Calculated properties

Task: estimate the DFT (r2SCAN) result for Ba3As2Bi (No. 189).
Answer: hole mass (harmonic mean over directions) 0.684 m_e, shear modulus (Hill average) 15.18 GPa, Young's modulus (Hill average) 39.40 GPa, elastic constant C11 53.54 GPa and elastic constant C12 27.98 GPa

Task: estimate the r2SCAN+D3(BJ)-ATM result for C4O2S4 (No. 14) (external pressure of 0.5 GPa).
Answer: hole mass (harmonic mean over directions) 3.092 m_e

Task: estimate the DFT (r2SCAN) result for magnesium bromide (No. 122) (remark: doubtful).
Answer: hole mass (harmonic mean over directions) 4.194 m_e

Q: What does rVV10 give for C6H8N3S5Re (P-1)?
A: The hole mass (harmonic mean over directions) is 3.008 m_e, the shear modulus (Hill average) is 4.77 GPa, the Young's modulus (Hill average) is 12.90 GPa and the Poisson's ratio (Hill average) is 0.353.